Relaxed structures from a DFT study of N on S's site at the perfect screw dislocation in ZnS (F-43m)

They can include metastable forms and reference structures, such as a clean host or a free molecule. Learned potentials proposed many of the starting structures, and made any amorphous part.

The defect in the dipole's cell (NS287Zn288, charge +1), relaxed in r2SCAN:
576
Lattice="20.1315 -18.6379 1.9058 19.5898 18.6379 -1.9058 0 0 15.2456" pbc="T T T"
Zn 24.98 6.632 -0.653
Zn 13.945 9.66 -0.683
Zn 27.184 9.742 -0.746
S 24.981 8.965 -0.604
S 13.946 11.983 -0.633
S 22.781 5.844 -0.539
Zn 18.363 6.573 -0.531
S 18.363 8.906 -0.541
Zn 20.559 9.702 -0.515
S 20.549 12.034 -0.401
Zn 16.133 12.774 -0.443
Zn 22.743 12.831 -0.435
S 16.103 15.096 -0.201
S 22.696 15.161 -0.21
Zn 18.278 15.904 -0.144
S 1.876 -0.383 0.163
Zn 37.151 0.345 0.245
Zn 4.055 0.429 0.215
S 34.964 -0.46 0.33
Zn 11.917 -2.743 0.397
S 8.469 -0.348 0.409
S 4.027 2.754 0.443
S 29.6 -3.336 0.517
Zn 32.707 3.408 0.642
Zn 6.217 3.543 0.618
S 6.223 5.872 0.665
Zn 29.618 -5.689 0.806
S 32.702 5.759 0.788
S 30.465 2.709 0.911
Zn 8.43 6.623 0.885
Zn 10.629 9.747 0.946
Zn 28.291 6.617 1.026
Zn 9.794 -5.764 1.126
S 10.655 2.684 1.064
S 12.85 5.787 1.12
S 28.289 8.953 1.134
Zn 10.633 0.355 1.157
S 26.086 5.868 1.243
S 15.055 8.886 1.234
S 7.592 -6.558 1.307
Zn 29.904 0.52 1.335
Zn 12.863 3.448 1.268
Zn 26.094 3.54 1.29
Zn 15.054 6.555 1.28
Zn 23.87 9.731 1.32
S 9.808 -3.43 1.359
S 17.288 2.682 1.443
S 19.475 5.811 1.382
Zn 21.672 6.608 1.37
S 21.671 8.94 1.384
Zn 17.253 9.673 1.361
S 23.862 12.065 1.449
Zn 31.701 -2.688 1.503
N 28.146 -0.207 1.499
S 23.897 2.747 1.461
Zn 19.483 3.48 1.489
S 17.246 12.003 1.458
Zn 19.436 12.801 1.517
Zn 5.29 -2.664 1.632
S 15.133 -0.456 1.568
Zn 28.091 -2.108 1.691
S 21.739 -0.384 1.734
Zn 17.32 0.352 1.655
Zn 23.923 0.416 1.685
S 19.393 15.128 1.739
Zn 21.577 15.935 1.724
S 19.658 -3.51 2.053
Zn 15.255 -2.762 2.072
Zn 21.843 -2.701 2.07
S 5.166 -0.357 2.102
S 38.291 -0.417 2.116
Zn 0.756 0.392 2.089
S 26.246 -3.402 2.151
Zn 19.74 -15.156 2.319
S 17.516 -6.637 2.346
Zn 19.706 -5.838 2.285
S 13.084 -3.555 2.309
Zn 33.765 0.319 2.26
Zn 7.335 0.451 2.316
S 17.547 -15.96 2.369
S 19.741 -12.823 2.428
Zn 21.936 -12.022 2.44
S 21.946 -9.686 2.423
Zn 17.519 -8.971 2.447
S 24.153 -6.547 2.354
Zn 15.314 -12.095 2.532
Zn 24.143 -8.885 2.491
Zn 26.364 -5.749 2.463
S 31.561 -0.489 2.518
S 33.814 2.653 2.522
S 7.332 2.77 2.534
S 15.323 -9.759 2.58
Zn 13.105 -5.872 2.554
S 28.561 -9.678 2.677
S 30.755 -6.557 2.731
Zn 31.613 6.583 2.72
Zn 29.374 3.546 2.85
S 9.539 5.821 2.818
Zn 10.903 -8.92 2.865
Zn 9.535 3.485 2.925
S 29.396 5.86 2.923
S 11.736 8.923 2.881
S 10.903 -6.583 2.986
Zn 11.743 6.587 2.997
Zn 32.958 -5.827 3.147
Zn 13.941 9.674 3.119
Zn 27.184 9.743 3.068
Zn 6.472 -5.787 3.244
S 11.808 -0.518 3.214
Zn 27.263 0.377 3.161
S 13.97 2.654 3.205
S 27.201 2.746 3.174
S 16.164 5.78 3.201
Zn 24.981 6.632 3.166
S 24.981 8.965 3.212
S 13.94 12.003 3.16
Zn 16.169 3.446 3.327
S 22.781 5.846 3.274
Zn 18.362 6.575 3.28
S 18.362 8.907 3.269
Zn 20.559 9.703 3.297
S 32.948 -3.516 3.373
Zn 8.589 -2.62 3.421
Zn 13.983 0.312 3.425
S 20.596 2.718 3.408
Zn 22.79 3.515 3.361
S 20.549 12.035 3.41
Zn 16.131 12.781 3.363
Zn 22.744 12.831 3.376
S 6.421 -3.448 3.489
Zn 35.113 -2.749 3.621
S 18.445 -0.415 3.592
S 25.051 -0.335 3.597
Zn 20.632 0.391 3.621
S 16.101 15.106 3.603
S 22.698 15.161 3.6
Zn 18.281 15.907 3.665
Zn 18.55 -2.734 3.938
S 16.37 -3.54 3.996
S 22.975 -3.468 3.997
Zn 25.158 -2.631 4.047
S 1.876 -0.384 3.969
Zn 4.055 0.427 4.024
Zn 37.146 0.354 4.043
S 34.95 -0.443 4.115
S 20.856 -15.919 4.211
S 20.826 -6.598 4.201
Zn 16.408 -5.866 4.248
Zn 23.02 -5.798 4.236
Zn 11.917 -2.743 4.209
S 8.47 -0.348 4.219
Zn 16.426 -15.195 4.293
Zn 23.047 -15.117 4.257
S 23.047 -12.785 4.348
Zn 18.626 -12.064 4.34
S 18.633 -9.729 4.349
Zn 20.829 -8.931 4.321
S 4.026 2.752 4.253
S 16.428 -12.859 4.422
S 25.253 -9.661 4.41
S 14.219 -6.649 4.447
S 27.477 -6.541 4.399
S 29.793 -3.485 4.445
Zn 6.215 3.538 4.428
Zn 25.244 -11.995 4.462
Zn 14.22 -8.978 4.499
Zn 32.709 3.446 4.463
S 6.22 5.867 4.476
Zn 27.456 -8.878 4.555
Zn 30.466 0.328 4.622
S 32.71 5.784 4.603
S 12.013 -9.719 4.74
Zn 29.7 -5.758 4.654
S 30.507 2.676 4.681
Zn 8.426 6.613 4.695
Zn 10.637 9.691 4.778
Zn 9.793 -5.763 4.938
S 10.654 2.683 4.875
S 12.849 5.785 4.931
Zn 28.285 6.628 4.859
Zn 10.633 0.355 4.968
S 15.052 8.888 5.037
S 28.288 8.96 4.952
S 7.591 -6.556 5.12
Zn 12.862 3.447 5.079
Zn 26.099 3.508 5.092
S 26.089 5.847 5.055
Zn 15.052 6.557 5.088
Zn 23.868 9.732 5.134
S 9.808 -3.429 5.171
S 28.298 -0.384 5.232
S 19.473 5.813 5.194
Zn 21.671 6.609 5.182
S 21.669 8.942 5.197
Zn 17.25 9.675 5.17
S 17.288 2.684 5.255
S 23.897 2.75 5.273
Zn 19.482 3.482 5.301
S 17.244 12.005 5.264
S 23.859 12.066 5.263
Zn 19.436 12.802 5.327
Zn 31.791 -2.811 5.372
Zn 5.291 -2.665 5.443
S 15.132 -0.454 5.38
S 21.755 -0.38 5.544
Zn 17.319 0.354 5.468
Zn 23.944 0.426 5.49
S 19.396 15.13 5.548
Zn 21.58 15.936 5.535
S 19.668 -3.506 5.862
Zn 15.255 -2.761 5.883
Zn 21.854 -2.7 5.876
S 5.167 -0.358 5.911
S 38.292 -0.413 5.913
Zn 0.758 0.392 5.894
S 26.287 -3.446 5.995
Zn 19.741 -15.156 6.129
Zn 19.711 -5.834 6.094
S 13.084 -3.554 6.12
Zn 28.474 -2.649 6.051
Zn 33.832 0.314 6.095
Zn 7.336 0.45 6.127
S 17.547 -15.954 6.177
S 19.739 -12.823 6.238
S 21.941 -9.692 6.233
S 17.52 -6.633 6.156
S 24.137 -6.566 6.161
Zn 15.324 -12.085 6.345
Zn 21.935 -12.026 6.251
Zn 17.524 -8.965 6.258
Zn 24.138 -8.9 6.3
Zn 26.341 -5.781 6.266
S 31.671 -0.528 6.348
S 33.828 2.656 6.33
S 7.331 2.768 6.345
S 15.328 -9.751 6.391
Zn 13.106 -5.871 6.365
S 28.558 -9.691 6.488
Zn 31.606 6.581 6.537
S 30.785 -6.625 6.585
Zn 29.404 3.481 6.627
S 9.537 5.816 6.631
Zn 10.904 -8.919 6.677
Zn 9.534 3.48 6.737
S 29.402 5.818 6.724
S 11.743 8.899 6.712
S 10.904 -6.582 6.798
Zn 11.744 6.568 6.817
Zn 13.95 9.647 6.938
Zn 27.182 9.744 6.885
Zn 32.977 -5.885 6.982
S 11.806 -0.517 7.026
S 13.969 2.655 7.018
S 27.206 2.744 6.993
S 16.161 5.783 7.011
Zn 24.983 6.625 6.973
S 24.981 8.96 7.021
S 13.958 11.97 6.99
Zn 6.47 -5.787 7.058
Zn 16.166 3.448 7.138
S 22.781 5.844 7.086
Zn 18.359 6.577 7.091
S 18.358 8.909 7.081
Zn 20.555 9.705 7.109
S 32.98 -3.572 7.24
Zn 8.586 -2.621 7.234
Zn 13.982 0.313 7.237
Zn 27.232 0.415 7.171
S 20.597 2.717 7.219
Zn 22.791 3.515 7.176
S 20.544 12.037 7.223
Zn 16.142 12.768 7.18
Zn 22.74 12.832 7.19
S 6.418 -3.448 7.302
Zn 35.139 -2.76 7.447
S 18.45 -0.414 7.402
S 25.045 -0.362 7.413
Zn 20.639 0.389 7.43
S 16.12 15.091 7.424
S 22.692 15.163 7.416
Zn 18.293 15.904 7.481
Zn 18.553 -2.734 7.746
S 16.372 -3.539 7.806
S 22.974 -3.475 7.808
S 1.881 -0.382 7.775
Zn 4.06 0.428 7.833
Zn 25.165 -2.669 7.862
S 35.003 -0.456 7.937
Zn 37.183 0.357 7.857
S 20.857 -15.918 8.021
S 20.823 -6.599 8.013
Zn 23.017 -5.804 8.045
Zn 11.916 -2.743 8.019
S 8.468 -0.348 8.032
Zn 16.434 -15.189 8.107
Zn 23.047 -15.118 8.068
Zn 20.829 -8.932 8.132
Zn 16.409 -5.865 8.058
S 4.027 2.752 8.065
S 16.434 -12.854 8.235
S 23.046 -12.787 8.159
Zn 18.63 -12.061 8.152
S 18.634 -9.727 8.161
S 25.25 -9.667 8.222
S 27.457 -6.556 8.209
S 29.684 -3.443 8.178
Zn 6.216 3.539 8.24
Zn 25.243 -12 8.273
Zn 14.218 -8.978 8.311
S 14.219 -6.648 8.259
Zn 32.724 3.445 8.271
S 6.221 5.867 8.288
Zn 27.455 -8.892 8.366
Zn 29.665 -5.763 8.417
Zn 30.511 0.346 8.362
S 32.713 5.784 8.414
S 30.519 2.679 8.488
Zn 8.428 6.613 8.507
S 12.011 -9.72 8.553
Zn 10.63 9.712 8.58
Zn 9.793 -5.764 8.75
S 10.653 2.682 8.688
Zn 28.296 6.607 8.659
Zn 10.632 0.354 8.781
S 12.849 5.782 8.753
S 28.29 8.945 8.76
S 7.59 -6.556 8.933
Zn 12.862 3.445 8.895
Zn 26.099 3.517 8.912
S 26.091 5.849 8.866
Zn 15.054 6.55 8.905
S 15.054 8.881 8.862
Zn 23.868 9.73 8.943
S 9.807 -3.43 8.983
S 19.472 5.813 9.003
Zn 21.67 6.609 8.993
S 21.668 8.941 9.007
Zn 17.251 9.672 8.988
Zn 31.78 -2.744 9.125
S 28.34 -0.356 9.119
S 17.287 2.683 9.064
S 23.902 2.742 9.083
Zn 19.481 3.481 9.111
S 17.242 12.001 9.089
S 23.86 12.064 9.072
Zn 19.432 12.802 9.144
S 15.133 -0.454 9.191
Zn 5.287 -2.664 9.257
Zn 17.32 0.353 9.277
Zn 23.946 0.418 9.311
S 21.757 -0.383 9.357
S 19.388 15.129 9.374
Zn 21.572 15.937 9.353
S 19.666 -3.507 9.672
Zn 15.253 -2.762 9.692
Zn 21.852 -2.703 9.684
S 5.164 -0.356 9.725
S 38.32 -0.415 9.724
Zn 0.778 0.395 9.706
S 26.283 -3.449 9.818
Zn 19.747 -15.153 9.942
Zn 19.709 -5.835 9.905
S 13.083 -3.555 9.93
Zn 28.464 -2.633 9.916
Zn 33.848 0.301 9.893
Zn 7.334 0.451 9.94
S 17.555 -15.952 9.99
S 21.94 -9.692 10.045
S 17.518 -6.633 9.968
S 24.132 -6.568 9.973
S 19.742 -12.821 10.051
Zn 21.937 -12.025 10.063
Zn 17.524 -8.965 10.07
Zn 24.137 -8.901 10.11
Zn 26.334 -5.783 10.08
S 31.684 -0.532 10.102
S 33.831 2.646 10.142
Zn 15.325 -12.083 10.158
S 15.327 -9.75 10.203
Zn 13.105 -5.873 10.176
S 7.332 2.77 10.158
S 28.557 -9.689 10.301
Zn 31.608 6.577 10.349
S 30.765 -6.596 10.37
Zn 29.41 3.47 10.442
S 9.537 5.821 10.444
Zn 10.903 -8.921 10.49
Zn 9.534 3.484 10.549
S 29.405 5.81 10.535
S 11.731 8.924 10.524
S 10.903 -6.585 10.609
Zn 11.74 6.587 10.63
Zn 27.184 9.738 10.691
Zn 32.971 -5.893 10.785
S 11.806 -0.518 10.838
S 13.97 2.652 10.831
S 27.206 2.753 10.814
S 16.164 5.778 10.826
Zn 24.983 6.625 10.785
S 24.981 8.959 10.831
Zn 13.943 9.656 10.754
S 13.937 11.981 10.809
Zn 6.47 -5.787 10.87
S 22.782 5.842 10.895
Zn 18.362 6.573 10.904
S 18.362 8.905 10.894
Zn 20.558 9.703 10.92
S 32.972 -3.583 11.001
Zn 8.587 -2.621 11.045
Zn 13.982 0.31 11.049
S 20.596 2.716 11.028
Zn 16.168 3.444 10.951
Zn 22.79 3.512 10.985
S 20.548 12.034 11.034
Zn 16.126 12.773 10.998
Zn 22.742 12.831 11
S 6.419 -3.448 11.114
Zn 27.243 0.431 11.061
Zn 35.133 -2.768 11.25
S 18.45 -0.415 11.212
S 25.053 -0.36 11.234
Zn 20.64 0.389 11.242
S 22.696 15.161 11.226
S 16.082 15.094 11.253
Zn 18.263 15.903 11.301
S 16.367 -3.541 11.615
S 22.966 -3.475 11.618
Zn 18.545 -2.734 11.553
S 1.877 -0.382 11.597
Zn 4.057 0.428 11.65
Zn 25.154 -2.668 11.678
S 35.038 -0.464 11.722
Zn 37.205 0.357 11.659
S 20.862 -15.916 11.834
S 20.819 -6.6 11.824
Zn 11.916 -2.744 11.831
S 8.468 -0.348 11.844
Zn 16.435 -15.194 11.92
Zn 23.051 -15.116 11.881
Zn 20.828 -8.933 11.944
Zn 16.407 -5.867 11.87
Zn 23.013 -5.804 11.857
S 29.676 -3.432 11.934
S 4.028 2.754 11.878
S 16.434 -12.857 12.046
S 23.047 -12.786 11.971
Zn 18.63 -12.063 11.964
S 18.633 -9.728 11.973
S 25.248 -9.666 12.033
S 27.448 -6.556 12.021
Zn 25.244 -11.999 12.086
Zn 14.217 -8.98 12.123
S 14.217 -6.65 12.07
Zn 32.724 3.435 12.085
Zn 6.217 3.542 12.053
S 6.222 5.872 12.101
Zn 27.451 -8.892 12.178
Zn 29.647 -5.753 12.216
Zn 30.53 0.338 12.223
S 32.713 5.776 12.226
S 30.518 2.672 12.311
Zn 8.428 6.621 12.32
S 12.011 -9.724 12.365
Zn 10.62 9.748 12.394
S 10.654 2.684 12.499
Zn 28.294 6.605 12.466
Zn 9.793 -5.766 12.561
Zn 10.632 0.355 12.592
S 12.849 5.786 12.559
S 28.29 8.943 12.57
S 7.591 -6.561 12.742
Zn 12.862 3.448 12.704
Zn 26.092 3.516 12.733
S 26.088 5.85 12.678
Zn 15.055 6.552 12.716
S 15.055 8.883 12.671
S 9.807 -3.431 12.794
S 19.474 5.811 12.815
Zn 21.672 6.607 12.803
S 21.67 8.939 12.818
Zn 17.252 9.671 12.798
Zn 23.869 9.731 12.752
Zn 31.843 -2.732 12.877
S 17.288 2.681 12.877
S 23.895 2.743 12.894
Zn 19.483 3.48 12.923
S 17.245 12 12.895
S 23.861 12.065 12.883
S 15.132 -0.456 13.002
S 28.35 -0.307 13.007
Zn 19.435 12.801 12.953
Zn 5.289 -2.663 13.068
Zn 17.319 0.351 13.088
Zn 23.957 0.42 13.132
S 21.759 -0.379 13.169
S 19.392 15.128 13.176
Zn 21.575 15.936 13.16
S 19.651 -3.51 13.48
Zn 15.254 -2.763 13.505
Zn 21.829 -2.699 13.483
S 5.166 -0.356 13.538
Zn 0.759 0.39 13.527
S 26.283 -3.437 13.626
S 38.296 -0.417 13.555
Zn 19.707 -5.838 13.718
S 13.083 -3.556 13.743
Zn 28.465 -2.582 13.656
Zn 33.855 0.265 13.659
S 17.557 -15.953 13.803
Zn 19.748 -15.152 13.754
S 17.516 -6.636 13.78
S 24.13 -6.565 13.785
S 31.762 -0.629 13.831
Zn 7.335 0.452 13.752
S 19.742 -12.821 13.863
Zn 21.937 -12.024 13.874
S 21.94 -9.691 13.857
Zn 17.522 -8.968 13.882
Zn 24.137 -8.899 13.922
Zn 26.328 -5.769 13.888
Zn 15.324 -12.088 13.969
S 15.326 -9.754 14.015
Zn 13.104 -5.874 13.988
S 33.824 2.621 13.952
S 7.333 2.771 13.97
S 28.556 -9.68 14.114
S 30.734 -6.55 14.192
Zn 31.603 6.572 14.157
Zn 10.902 -8.924 14.301
Zn 29.37 3.466 14.254
S 9.538 5.823 14.254
S 29.399 5.809 14.345
S 11.735 8.926 14.321
S 10.902 -6.586 14.421
Zn 9.535 3.486 14.36
Zn 11.741 6.59 14.435
Zn 32.952 -5.876 14.61
S 11.807 -0.518 14.649
S 13.971 2.654 14.641
S 27.185 2.737 14.63
S 16.165 5.779 14.637
Zn 6.471 -5.787 14.679
S 20.595 2.716 14.841
Zn 16.169 3.445 14.762
Zn 22.79 3.513 14.799
S 32.907 -3.577 14.865
S 6.42 -3.449 14.924
Zn 8.588 -2.62 14.856
Zn 13.983 0.311 14.86
S 18.445 -0.417 15.023
Zn 20.633 0.388 15.049
Zn 35.07 -2.773 15.085
S 25.053 -0.355 15.055
Zn 27.296 0.412 15.077
S 16.368 -3.543 15.43
S 22.924 -3.484 15.419
Zn 18.548 -2.736 15.371
Zn 25.083 -2.664 15.455
S 20.859 -15.919 15.647
S 20.818 -6.604 15.638
Zn 16.423 -15.201 15.731
Zn 23.048 -15.116 15.693
Zn 16.406 -5.868 15.683
Zn 23.013 -5.811 15.673
S 23.048 -12.784 15.783
Zn 18.626 -12.067 15.776
S 18.631 -9.732 15.785
S 25.25 -9.659 15.847
Zn 20.826 -8.936 15.757
S 27.445 -6.54 15.829
S 16.43 -12.864 15.858
Zn 25.244 -11.993 15.898
Zn 14.215 -8.983 15.934
S 14.217 -6.652 15.882
Zn 27.454 -8.881 15.993
S 12.009 -9.728 16.176
